Computed values

crystal & symmetry & system & functional & remark & result \\
\hline
cesium uranate & I4/mmm & (100) face, 8.7 Å film & HSE06 & - & ionization potential (IP) 4.37 eV \\
Mg2La3In & P4/mmm & (110) surface, 11.0 Å film & MS1 & - & WF 3.16 eV \\
PbClI & P3m1 & atomically thin sheet, 4 layers & vdW-DF-cx & doubtful & ionization potential (IP) 5.54 eV \\
ordered Y$_2$HfAs$_{2.5}$P$_{0.5}$ & Cm & - & MACE-MPA-0 (machine-learned potential) & - & average volume per atom 22.5 Å³/atom \\
Hf5Zr2N2 & C2/m & (010) surface, 6.6 Å film & HSE06 & doubtful: it includes the strain energy of another functional's geometry & surface energy σ 1.70 J/m² \\
Ni$_3$Ba & R$\bar{3}$m & (11$\bar{2}$0) face, 8.1 Å film & SevenNet-l3i5 (machine-learned potential) & - & surface energy σ 0.86 J/m² \\
InTi$_3$O & Cmcm & neutral antisite titanium on the indium sublattice (Ti$_{\mathrm{In}}$), 30-atom cell & PBEsol & - & density of electronic states g(E) within roughly 0.4 eV on either side of the Fermi level 0.738 states/eV per atom \\
PtB & P-3m1 & (10-10) surface, 15.9 Å film & MS-B86bl & doubtful: it includes the strain energy of another functional's geometry & surface energy σ 1.60 J/m² \\
FeB4O7 & Cmcm & Al substituting for B (site 2 of 2), 1 in 16 & r2SCANh & - & calculated energy gap between occupied and unoccupied states 2.600 eV; net μ$_{spin}$ per cell 16 μ_B; largest single-site spin moment (m$_{max}$) 3.572 μ_B \\
Ga$_5$In$_2$P$_2$As$_5$ & Imm2 & neutral antisite phosphorus on the arsenic sublattice (P$_{\mathrm{As}}$) (site 4 of 5), 28-atom cell, from the pure elements & HSE06 & doubtful: it includes the strain energy of another functional's geometry & formation energy -0.04 eV \\
FeSb4 & C2 & Ru substituting for Fe, 1 in 6 & r2SCAN+rVV10 & - & substitution energy E$_{sub}$ -1.10 eV \\
Sr2AuN & R3m & (11-20) surface, 7.6 Å film & r2SCAN & - & ionization potential (IP) 1.96 eV \\
La$_5$Mg$_4$Ca & P4/mmm & (110) face, 5.6 Å film & PBEsol & - & surface energy σ 0.77 J/m² \\
Nb$_3$Ti$_2$CN$_4$ & P$\bar{6}$m2 & neutral vacant carbon site (Va$_{\mathrm{C}}$), 40-atom cell & PBEsol & - & density of electronic states g(E) within roughly 0.4 eV on either side of the Fermi level 0.465 states/eV per atom \\
Ca3Nb2O8 & C2/m & - & HSE06+BSE & - & binding energy E$_b$ of the lowest-energy direct exciton 1.273 eV; E$_{opt}$ (first bright exciton) 4.770 eV; n(589 nm) with excitonic effects 1.988 \\
cuprous aluminum tetrachloride & I$\bar{4}$ & zinc dopant on a copper site (Zn$_{\mathrm{Cu}}$), 12.5% Zn & HSE06 & - & lattice parameter a 5.872 Å; c-axis lattice parameter 10.01 Å; avg. dopant–NN distance (4 neighbors) 2.699 Å; ΔV/V (per-atom volumes) 3.248 % \\
FeSeO4 & Pmn21 & (100) surface, 11.9 Å film & r2SCAN+rVV10 & not the ground state & largest single-site spin moment (m$_{max}$) 3.539 μ_B \\
Ga$_2$CuPSe$_2$ & I$\bar{4}$m2 & - & HSE06 & - & elastic stiffness constant C$_{44}$ 46.96 GPa; Poisson's ratio (Hill) 0.280; longitudinal wave velocity of the polycrystalline aggregate 4.922 km s⁻¹; aggregate shear-wave velocity V$_S$ 2.722 km s⁻¹; Debye temperature Θ$_D$ from the average sound velocity 324.4 K \\
AlMg$_2$NaSe$_4$ & I$\bar{4}$2m & (100) face, 15.7 Å film & PBEsol & - & ionization potential (IP) 5.80 eV \\
PdCu3 & I4/mmm & (100) surface, 9.2 Å film & HSE06 & - & density of electronic states g(E) within roughly 0.2 eV on either side of the Fermi level 0.205 states/eV per atom \\
AuCu$_3$ZrLi & R3m & - & MS0 & - & heat of formation -0.28 eV/atom \\
AgZrMg & - & (110)-oriented film, about 12 Å thick (on the ordered crystal's own axes), with Zn for the outermost Ag & PBEsol & - & mean NN distance 2.819 Å; vertical height h between the lowest and highest atoms 9.684 Å; nearest-neighbour separation between a substitutional atom and the host film 2.819 Å \\
KRh2P2 & I4/mmm & - & r2SCAN+D3(BJ)-ATM & - & density of electronic states g(E) within roughly 0.2 eV on either side of the Fermi level 0.283 states/eV per atom \\
VHf2NbC4 & C2/m & (010) surface, 4.7 Å film & HSE06 & doubtful: it includes the strain energy of another functional's geometry & surface energy σ 3.56 J/m² \\